Computed values

r²SCAN gives tetragonal Fe8Mn (space group I4/mmm) a calculated density of 7.79 g cm⁻³, a signed distance to the hull of all other phases (positive above) of 47 meV/atom, a cohesive energy Ec of 4.46 eV per atom and a DOS at EF of 0.70 per eV per atom.
r2SCAN+rVV10 gives tetragonal Al3Bi4Ta3 (space group P4/mmm) a calculated density of 10.45 g cm⁻³, a signed distance to the hull of all other phases (positive above) of 276 meV/atom, a cohesive energy Ec of 4.56 eV per atom and a DOS at EF of 0.50 per eV per atom.
r²SCAN predicts that orthorhombic Ba2C3 (space group Cmce) has a calculated density of 4.45 g cm⁻³ and a cohesive energy Ec of 5.52 eV per atom.
GGA-PBEsol predicts that LuMnC2 (space group P63/mmc) has a calculated density of 9.78 g cm⁻³, a signed distance to the hull of all other phases (positive above) of 58 meV/atom and a DOS at EF of 0.51 per eV per atom.
r²SCAN gives cubic chromium disulfide (space group Fd-3m) a calculated density of 3.52 g cm⁻³, a signed distance to the hull of all other phases (positive above) of 155 meV/atom and a DOS at EF of 0.80 per eV per atom.
r²SCAN predicts that tetragonal FeLaN2 (space group I-42d) has a calculated density of 6.46 g cm⁻³, a signed distance to the hull of all other phases (positive above) of 244 meV/atom and a cohesive energy Ec of 5.31 eV per atom.
r²SCAN predicts that monoclinic CoCrP3PdSr (space group P21/m) has a calculated density of 5.45 g cm⁻³, a cohesive energy Ec of 4.10 eV per atom and a DOS at EF of 0.288 per eV per atom.
r²SCAN gives hexagonal ordered MnSn0.5Ge0.5 (space group P-6m2) a calculated density of 6.78 g cm⁻³, a signed distance to the hull of all other phases (positive above) of 107 meV/atom, a cohesive energy Ec of 3.43 eV per atom and a DOS at EF of 0.30 per eV per atom.